Simulation summary

r²SCAN gives ScTaRu2 (space group P4/mmm) a color coordinate L* of 79, a CIELAB red-green coordinate a* of -1, a b* value of 1 and a chroma (C*ab) of 1.
r²SCAN gives ordered Hf1.5Ti0.5Ru (space group P4/mmm) an average Bader volume per Hf atom of 15.8 Å^3, an average Bader volume per Ti atom of 16.1 Å^3 and an average Bader volume per Ru atom of 21.9 Å^3.